Simulation summary

With PBEsol, we obtain for Rb4HfTe4 (space group I-42m, tetragonal) a theoretical band-gap energy of 2.09 eV.
Calculations on InAl2C (space group P63/mmc, hexagonal) with optB88-vdW yield a cell volume per atom of 15.4 Å³/atom.
Calculations on LiNbRhIn (space group F-43m) (on the lattice of LiNbRhAl) with HSE06 yield a B0 of 230 GPa.
With HSE06, we obtain for BaGa2HfO6 (space group R-3, rhombohedral) a theoretical Eg^dir of 5.252 eV and a hole effective mass (harmonic mean over directions) of 1.713 m_0.